Simulation summary

Formula  Symmetry  Case  Method  Remark  Result
SnGe₃Si₂N₈  No. 44  biaxial ε_∥ = -2%, (001) plane  PET-OMat-S (machine-learned potential)  -  strain energy 9.441 meV atom⁻¹; mean in-plane normal stress in the tension-positive convention -7.638 GPa
alpha-gallium  -  -2.4% [010] uniaxial strain, lateral dimensions fixed  PBEsol  doubtful  strain energy 4.611 meV atom⁻¹
Nb₄KO₅F  No. 123  under +5.4% shear between [100] and [001]  PET-OMat-S (machine-learned potential)  -  strain energy 6.884 meV atom⁻¹; shearing stress 2.966 GPa
Ni7Si4  P-6m2  -1.5% biaxial strain in the (0001) plane  PET-OMat-S (machine-learned potential)  -  strain energy 6.781 meV atom⁻¹; mean in-plane normal stress in the tension-positive convention -6.496 GPa
Ti₂NbHfO₈  No. 8  biaxial ε_∥ = -0.75%, (001) plane  PBEsol  -  strain energy 1.790 meV atom⁻¹; mean in-plane normal stress in the tension-positive convention -2.602 GPa
orthorhombic tridymite (silica)  No. 20  biaxial ε_∥ = +0.75%, (001) plane  Vashishta (force field)  -  strain energy 0.331 meV atom⁻¹; mean in-plane normal stress in the tension-positive convention 0.489 GPa
LaBa₂SbO₆  No. 148  (0001) in-plane biaxial strain of +2%, no out-of-plane cell relaxation  r²SCAN  -  strain energy 11.53 meV atom⁻¹; mean in-plane normal stress in the tension-positive convention 5.435 GPa
In₂ZnSiO₆  No. 148  biaxial ε_∥ = +3%, (0001) plane  PBE  -  strain energy 21.93 meV atom⁻¹; mean in-plane normal stress in the tension-positive convention 10.63 GPa
GaGe2SbTe5  P3m1  +1.5% biaxial strain in the (0001) plane  rVV10  -  strain energy 2.437 meV atom⁻¹; mean in-plane normal stress in the tension-positive convention 0.914 GPa
NbRb₃O₈  No. 121  biaxial ε_∥ = -1.5%, (100) plane  MACE-MPA-0 (machine-learned potential)  -  strain energy 1.783 meV atom⁻¹; mean in-plane normal stress in the tension-positive convention -1.097 GPa
SnGe₂Se₃  No. 12  (010) in-plane biaxial strain of +2.25%, no out-of-plane cell relaxation  PBE  -  strain energy 7.511 meV atom⁻¹; mean in-plane normal stress in the tension-positive convention 1.934 GPa
ZrNbPb₂O₆  No. 123  biaxial ε_∥ = +1%, (001) plane  CHGNet 0.3.0 (machine-learned potential)  -  strain energy 2.954 meV atom⁻¹; mean in-plane normal stress in the tension-positive convention 3.124 GPa
SnGe  Pmma  +1.5% shear strain between [100] and [010]  PBE+D3(BJ)  -  strain energy 0.428 meV atom⁻¹; shearing stress 0.303 GPa
PbSi₅C₆  No. 156  biaxial ε_∥ = +0.8%, (101̄0) plane  PBEsol  -  strain energy 1.926 meV atom⁻¹; mean in-plane normal stress in the tension-positive convention 3.600 GPa
Cu₂MgO₃  No. 59  biaxial ε_∥ = -1.5%, (001) plane  CHGNet 0.3.0 (machine-learned potential)  -  strain energy 2.469 meV atom⁻¹; mean in-plane normal stress in the tension-positive convention -2.531 GPa
rhombohedral antimony  -  biaxial ε_∥ = -1%, (0001) plane  PBE  -  strain energy 1.753 meV atom⁻¹; mean in-plane normal stress in the tension-positive convention -0.847 GPa
tetragonal copper(I) iodide  -  uniaxial strain ε = -2% along [110]  optB88-vdW  -  strain energy -0.272 meV atom⁻¹; stress along the uniaxial loading direction (positive for tension) 0.143 GPa
Cd₄Se₃Te  No. 156  uniaxial strain ε = +1.5% along [0001]  PET-OMat-S+D3(BJ) (machine-learned potential)  -  strain energy 1.165 meV atom⁻¹; stress along the uniaxial loading direction (positive for tension) 0.837 GPa
Al₄PAs₃  No. 160  biaxial ε_∥ = +3%, (0001) plane  GFN1-xTB (tight binding)  -  strain energy 15.49 meV atom⁻¹; mean in-plane normal stress in the tension-positive convention 3.627 GPa
ZnBi2O6  P42/mnm  +2% biaxial strain in the (001) plane  PBE  -  strain energy 4.870 meV atom⁻¹; mean in-plane normal stress in the tension-positive convention 3.111 GPa
zirconium titanate  No. 7  biaxial ε_∥ = -3.6%, (010) plane  CHGNet 0.3.0 (machine-learned potential)  -  strain energy 21.39 meV atom⁻¹; mean in-plane normal stress in the tension-positive convention -8.416 GPa
TiHfSi₂  No. 11  uniaxial strain ε = +2% along [010]  PET-OMat-S (machine-learned potential)  -  strain energy 3.517 meV atom⁻¹; stress along the uniaxial loading direction (positive for tension) 3.348 GPa
Al6ScInN8  R-3m  +2% biaxial strain in the (0001) plane  PBE  -  strain energy 12.93 meV atom⁻¹; mean in-plane normal stress in the tension-positive convention 10.82 GPa
WMoN2  P3m1  -0.5% biaxial strain in the (10-10) plane  PET-OMAD-S (machine-learned potential)  -  strain energy 0.917 meV atom⁻¹; mean in-plane normal stress in the tension-positive convention -3.090 GPa
calcium zirconate  No. 156  biaxial ε_∥ = +1%, (0001) plane  rigid-ion Morse (force field)  -  strain energy 2.816 meV atom⁻¹; mean in-plane normal stress in the tension-positive convention 3.428 GPa
fluorite cadmium fluoride  No. 225  uniaxial strain ε = -1.5% along [110]  PBEsol  -  strain energy 0.767 meV atom⁻¹; stress along the uniaxial loading direction (positive for tension) -1.096 GPa
TaVO5  P21/m  +2% biaxial strain in the (100) plane, other dimensions held  PBE  -  strain energy 13.39 meV atom⁻¹; mean in-plane normal stress in the tension-positive convention 8.145 GPa
rock-salt magnesium selenide  No. 225  uniaxial strain ε = -0.75% along [110]  PBE  -  strain energy 0.381 meV atom⁻¹; stress along the uniaxial loading direction (positive for tension) -0.781 GPa
Sn₂In₂Cu  No. 15  biaxial ε_∥ = +0.5%, (100) plane  SevenNet-l3i5 (machine-learned potential)  -  strain energy 0.163 meV atom⁻¹; mean in-plane normal stress in the tension-positive convention 0.213 GPa
27R-SiC  R3m  -1.2% biaxial strain in the (0001) plane  MACE-MPA-0 (machine-learned potential)  -  strain energy 5.523 meV atom⁻¹; mean in-plane normal stress in the tension-positive convention -7.086 GPa
Al₃GaPAs₃  No. 160  biaxial ε_∥ = +1%, (0001) plane  PET-MAD-S 1.6 (machine-learned potential)  -  strain energy 2.244 meV atom⁻¹; mean in-plane normal stress in the tension-positive convention 1.566 GPa
413 MAX phase AlTi₄N₃  -  uniaxial strain ε = +2.4% along [112̄0]  PET-MAD-S 1.6 (machine-learned potential)  -  strain energy 6.107 meV atom⁻¹; stress along the uniaxial loading direction (positive for tension) 7.211 GPa